Calculated properties

According to r2SCAN meta-GGA, Cu3Ag2Zn4 (C2/m, monoclinic) has a mean Bader basin volume (Cu) of 13.0 Å³, a mean Bader basin volume (Ag) of 16.8 Å³ and a mean Bader basin volume (Zn) of 12.8 Å³. At the r2SCAN meta-GGA level, CaFe3Ge2 (P63/mmc, hexagonal) shows a states at the Fermi level per eV per atom of its element (Ca 3d) of 0.42, a states at the Fermi level per eV per atom of its element (Fe 3d) of 0.79, a states at the Fermi level per eV per atom of its element (Ge 4s) of 0.025 and a states at the Fermi level per eV per atom of its element (Ge 4p) of 0.26.